According to PBEsol, CRhV2 (space group #194) has a formation energy of -0.54 eV per atom.

At the optB88-vdW level, Sb substituting for Sn (site 1 of 2) in MgSnO2 (space group Pmm2) (1 in 6) (remark: doubtful) shows a ΔE_sub of 1.56 eV.

According to rev-vdW-DF2, a two-dimensional crystal of lanthanum(II) bromide (LaBr2) (space group #160) (4 layers) has a vacuum work function of 4.25 eV.

According to PBEsol, Pt replacing Ti (15-fold site) in Mn5Si3-type pentatitanium trisilicide (1 in 20) has an a-axis lattice constant of 7.396 Å, a lattice constant c of 5.062 Å, an avg. dopant–NN distance (15 neighbors) of 2.962 Å and a volume change per atom of -0.756 %.

According to PET-MAD-S 1.6 (machine-learned potential), the (100) surface of Ta3Ge2 (space group P4/mbm) (3.4 Å film) has an E_surf of 2.43 J/m2.

According to PBEsol, hexagonal Fe3Ge(10-11) (12.0 Å film) has an E_surf of 2.34 J/m2.

According to HSE06, orthorhombic perovskite potassium metaniobate has a calculated largest energy gap near the Fermi level of 3.409 eV and a calculated HOMO-LUMO gap of 3.409 eV.

According to LDA, O4Sr2Tc(001) (space group #139) (19.2 Å film) has a calculated energy band gap of 0.00 eV.

According to r2SCAN, the neutral In vacancy (site 2 of 8) in As3In8Sb5 (space group #160) (48-atom cell, from the pure elements) has a formation enthalpy of 2.61 eV.

According to MS0, AcBLi2S4(100) (space group #121) (6.3 Å film) has a CBM depth below vacuum of 3.71 eV.

At the rVV10 level, As3Ba2P3 (space group #8) (remark: doubtful: it includes the strain energy of another functional's geometry) shows a formation energy of -0.63 eV per atom.

According to r2SCAN, Mn2Ni9Pd (space group #123) has an electronic density of states near the Fermi level (within about 0.4 eV) of 0.796 states/eV per atom, a spin polarization around the Fermi energy of -52.75 % and a largest local magnetic moment (spin contribution) of 3.585 μ_B.

According to PBEsol, wolframite-type gallium orthoniobate(001) (7.4 Å film) has an E_surf of 1.38 J/m2.

At the r2SCAN level, AgAuNi2Sn4 (space group #12) shows a V/N of 19.6 Å³ per atom.

At the r2SCAN+rVV10 level, the neutral Mo vacancy in MoSe4Sn (space group #8) (36-atom cell, from the pure elements) shows a formation enthalpy of 2.48 eV.

According to r2SCAN+D3(BJ), NbS6Se2W3 (space group #156) has an electronic density of states near the Fermi level (within about 0.4 eV) of 0.202 states/eV per atom.